We ran PBE on a (010) film of AuCuSn2 (about 11 Å thick ({0001} on the underlying hexagonal axes), with In for the outermost Sn) (remark: doubtful) and found that its average DOS within approximately ±0.2 eV of the Fermi level is 0.546 states/eV per atom.

When a P_S center in Cu2S [I4_1/amd] (+0.75% biaxial strain in the (001) plane, 1/8 doping) is calculated with PBEsol, the lattice parameter a is 6.906 angstrom, the lattice parameter c is 3.706 angstrom, the mean distance between the dopant and its 4 nearest neighbours is 2.235 angstrom and the lattice volume change on a per-atom basis is -0.472 %.

We ran r2SCAN on a (110) slab of L21 TiCo2Mn (d_slab = 4.1 Å) (remark: doubtful) and found that its magnetization M is 1.25 μ_B/atom.

We ran SevenNet-0 (machine-learned potential) on TaNb4Ru5 [C2/m] and found that its B_0 is 207 GPa.